compound, symmetry, theory, remark, formation energy from the elements [eV atom⁻¹]
orthorhombic Cu2Al4AsPSe4, C222, PET-OMAD-S (machine-learned potential), -, -0.56
orthorhombic HfTi2Fe3Ir3Ga3, Imm2, PBEsol, -, -0.63
orthorhombic Hg7Cu, Fmmm, HSE06, -, 0.09
cubic PbNiO3, Pm-3m, RPA@r²SCAN, -, -0.79
monoclinic ordered TaS4I0.5Cl0.5, C2, LDA, doubtful: it includes the strain energy of another functional's geometry, -0.85
Mn2FeNi3, P4/mmm, PBEsol, -, 0.01
rhombohedral In2PbMgCl6, R-3, MACE-MPA-0 (machine-learned potential), -, -1.33
CrPt4, P-1, MACE-MPA-0 (machine-learned potential), -, -0.16